According to DFT-PBEsol, Ce-doped monoclinic HfO2 (P21/c) with 12.5% of cation sites substituted (fully relaxed, single Hf28Ce4O64 SQS) (remark: not checked against measurements) has a relative energy with respect to the ferroelectric Pca2_1 phase of -32.0 meV per formula unit. At the B3LYP-D4/C-PCM with no outer waters level, [SnF2(OH)2(H2O)2] (solvent: water) (octahedrally coordinated, singlet spin state) shows a d(O–H) of the most positively charged hydrogen of 0.974 Å, an E_ZPE of 206.9 kJ/mol and a CN of Sn of 6. At the r2SCAN+rVV10//rev-vdW-DF2 level, the reaction Al(CH3)3* + MoO2Br2* → Al(CH3)3Br* + MoO2Br* on Mo(111) (remark: this method puts whole depositions too far uphill) shows a ΔE of reaction with adsorbates at infinite separation of 1.66 eV. According to a collision-limit estimate on ωB97M(2)//PBE0-D3(BJ), the gas-phase reaction TaCl → Ta + Cl (remark: not checked against measurements; spin-orbit coupling is treated only roughly; a ground state's spin is unsure; the program warned about an electronic state) has a maximum possible log10 k∞ at 200 °C, k∞ in s⁻¹ of -30.1, a maximum possible log10 k∞ at 300 °C, k∞ in s⁻¹ of -22.3 and a maximum possible log10 k∞ at 400 °C, k∞ in s⁻¹ of -16.8. At the DFT-r2SCAN level, vacancy-mediated migration of magnesium in hexagonal tantalum disilicide (TaSi2) in P6222 (on the Si sublattice, in a pair with one Si vacancy) (remark: this method missed its lab check) shows an Ea for diffusion at constant cv of 0.95 eV. According to PBEsol on HSE06 geometries, an O vacancy (charge 0; 1.3 Å into the amorphous SiO2 from the Si/SiO2 interface at the channel's lower face; nearest its centre are Si at 1.5 Å, Si at 1.5 Å and O at 2.5 Å) in a stack of HfO2/SiO2 gate stack on Si(001) (remark: atoms' shifts narrowly missed their lab check; one small model of the interface) has a defect-induced ΔEB(Si 2p) (initial state, one atom 1.5 Å from the defect center, lower of 2 distinct values there) of -0.14 eV, an initial-state Si 2p core-electron binding energy shift (ΔCEBE) induced by the defect on one atom lying 1.5 Å from its centre, the higher in value of 2 classes at that radius of -0.03 eV, an initial-state shift in the 1s binding energy of one oxygen atom caused by the defect centered 2.5 Å away of 0.05 eV, a mean initial-state O 1s core-electron binding energy shift (ΔCEBE) induced by the defect on 2 atoms lying 2.6 Å from its centre of -0.01 eV, an initial-state shift in the 1s binding energy of one oxygen atom caused by the defect centered 2.7 Å away of -0.08 eV and a mean initial-state O 1s core-electron binding energy shift (ΔCEBE) induced by the defect on 2 atoms lying 3.3 Å from its centre of 0.05 eV. At the scalar-relativistic MP2 level, an isolated system of one neutral aluminum atom and one neutral hafnium atom (lowest electronic state found, relative to the separated-atom limit) (remark: not checked against measurements) shows a two-body interaction energy at 0.7 Å separation of 425.1 eV and a two-body interaction energy at 0.8 Å separation of 265.6 eV. According to rev-vdW-DF2, AlMeCl2 adsorbed on bare Ru(0001) (coverage 0.99 × 10¹⁴ cm⁻², molecular state) (remark: the same calculation in r2SCAN+rVV10 missed its lab check; counts from the monomer, though the vapour can be largely dimers; at best metastable, as a reacted form is lower in r2SCAN+rVV10) has an adsorbate binding energy Eb (more negative = stronger binding) of -2.25 eV.